Simulation summary

AgZrSi₂ (P4/nmm), +5.4% [110]/[001] shear strain | GGA-PBEsol | mean distance to the nearest neighbour 2.639 Å | shortest distance from Zr to its first shell of neighbours 2.717 Å | longest distance from Zr to its first shell of neighbours 2.837 Å
zinc-blende GeC (F-43m) | PBE+D3(BJ) (remark: without LO-TO splitting) | highest zone-center phonon 659 cm⁻¹
Be₂CaAs₂ (P3̄m1), -2% strain applied along the [0001] axis | GW (G₀W₀@PBEsol) | theoretical band gap 1.34 eV
Sc2CuO4 (R3m) | SevenNet-l3i5 (machine-learned potential) (remark: doubtful: it relaxed to a cell whose proportions differ from the given one's by over 8%) | shear modulus (Hill average) 41.14 GPa | Young's modulus (Hill average) 113.3 GPa | elastic constant C11 234.6 GPa | elastic constant C12 156.4 GPa | elastic constant C13 112.4 GPa | elastic constant C33 179.2 GPa
Bi₂MnCrYb (P3m1) | GGA-PBE | lattice constant a 4.434 Å | lattice constant c 7.849 Å | density 8.673 g/cm³ | mean distance to the nearest neighbour 2.863 Å | shortest distance from Bi to its first shell of neighbours 2.778 Å | longest distance from Bi to its first shell of neighbours 2.828 Å
ZrSiC₂ (P6₃mc) | PET-MAD-S 1.6 (machine-learned potential) | elastic constant C44 39.03 GPa | Poisson's ratio (Hill average) 0.309 | longitudinal speed of sound in a polycrystal 7.485 km/s | transverse speed of sound in a polycrystal 3.936 km/s | elastic Debye temperature 551.6 K
ordered Ge₂.₅Si₀.₅N₄ (Pm), (100) plane strained biaxially by -1% | HSEsol | theoretical band gap 4.06 eV
NiW₂ (I4/mmm) | GGA-PBE (remark: doubtful: it includes the strain energy of another functional's geometry) | formation energy 0.29 eV per atom
AuPd₆Mg (P4/mmm), (110) plane strained biaxially by +4.5% | PET-OMAD-S (machine-learned potential) | energy relative to the unstrained cell 46.56 meV/atom | mean in-plane stress, positive in tension 10.61 GPa
Al₂SrSi₂ (P3̄m1) | GGA-PBE | density of states within about 0.2 eV of the Fermi level 0.135 states/eV per atom
MnCrSi₂ (P2₁), +3% strain applied along the [010] axis | GGA-PBEsol | density of states within about 0.2 eV of the Fermi level 0.880 states/eV per atom | spin polarisation near the Fermi level 6.53 % | largest spin moment on one atom 1.202 μB
ordered In₀.₅Ga₀.₅P (P3m1), +2.4% biaxial strain in (0001), no Poisson relaxation | GGA-PBEsol | mean distance to the nearest neighbour 2.438 Å | shortest distance from P to its first shell of neighbours 2.378 Å | longest distance from P to its first shell of neighbours 2.570 Å
ordered Sc₀.₅Al₀.₅N (P3̄m1) | GGA-PBEsol | volume 9.7 Å³ per atom
hafnium germanate (HfGeO₄) (P4̄m2), constrained to the HfSnO₄ lattice | GGA-PBEsol | mean distance to the nearest neighbour 1.987 Å | mean distance from the Ge site to its 4 nearest neighbours 1.972 Å
CoAg (Cmmm) | GGA-PBEsol | formation energy 0.32 eV per atom
ordered Cd₀.₅Zn₀.₅SnO₃ (R3), +3% biaxial strain in (101̄0), no Poisson relaxation | GGA-PBEsol | mean distance to the nearest neighbour 2.083 Å | shortest distance from Sn to its first shell of neighbours 2.055 Å | longest distance from Sn to its first shell of neighbours 2.186 Å